Task: estimate the rev-vdW-DF2 result for Pt2 Se5 Te3 Zr2 (P3m1, #156) (-2.4% equibiaxial strain in (0001)).
Answer: atomic volume 24 Å3/atom

Q: What does PET-MAD-S 1.6 (machine-learned potential) give for CdMoN2 (P63mc) (-1.5% uniaxial strain along [0001])?
A: The atomic volume is 12 Å3/atom.

Q: What does PET-OMat-S (machine-learned potential) give for S1 Si1 U1 (P4/nmm, #129) (ε_biax = +2.4% in the (001) plane, all other strains zero)?
A: The strain energy is 19.16 meV atom⁻¹ and the mean biaxial stress (tension positive) is 6.348 GPa.

Task: estimate the DFT (LDA) result for Cr7 Sn1 (Pm-3, #200).
Answer: compression modulus 211 GPa

Task: estimate the r2SCAN+D3(BJ) result for CH4N2S (P4/nmm, #129).
Answer: modulus of rigidity (Hill average) 8.60 GPa, polycrystalline Young's modulus (Hill) 22.96 GPa, c11 31.18 GPa, c12 12.76 GPa and c13 18.71 GPa

Q: What does HSE06+D3 give for C4H12Si (Pnma) (at 6 GPa)?
A: The atomic volume is 7 Å3/atom.

Q: What does DFT-r2SCAN give for Cu1 In1 Pd2 (P4/mmm, #123) (+2% equibiaxial strain in (110))?
A: The calculated energy gap is 0.0 eV.

Task: estimate the DFT-r2SCAN result for CsCl-type CoGa (+3.6% axial strain in the [001] direction).
Answer: crystallographic density Dx 9.235 g/cm3, mean nearest-neighbour (NN) spacing 2.469 Å, minimum first-shell coordination distance d_min of Co 2.469 Å, distance from Co to its farthest first-shell neighbor 2.469 Å and strain averaged over the two transverse directions -1.480 %

Q: What does MS2 give for Ag1 Bi1 Se4 Si1 (I-4, #82)?
A: The E_f is -0.2 eV atom⁻¹.

Q: What does DFT-r2SCAN give for Ca3 Po4 Sr1 (Pm-3m, #221)?
A: The calculated minimum direct band gap is 1.863 eV.

Q: What does DFT-r2SCAN give for F6 In1 V1 (Fm-3m, #225) (fixed LuVF6 cell)?
A: The spin polarisation near the Fermi level is 100 % and the highest spin magnetic moment among all atomic sites is 1.896 Bohr magnetons.

Q: What does DFT-HSE06 give for Ca1 H6 Ir1 Na1 (P4/nmm, #129) (+0.8% equibiaxial strain in (001))?
A: The calculated energy gap is 4.8 eV.

Task: estimate the DFT (LDA) result for TiMoSnS6 (R3) (remark: doubtful: the gap is so narrow that the bands may be crossed or inverted).
Answer: calculated minimum direct band gap 0.265 eV

Q: What does DFT-PBEsol give for Ga2 Ge1 N1 (P63/mmc, #194)?
A: The atomic volume is 14 Å3/atom.

Q: What does GLLB-SC give for I6 K2 Pt1 (P4/mnc, #128)?
A: The harmonic mean of the directional hole effective masses is 0.599 m0.

Q: What does OFR2 give for Se4 V1 Zn2 (I-4, #82)?
A: The calculated energy gap is 0.0 eV.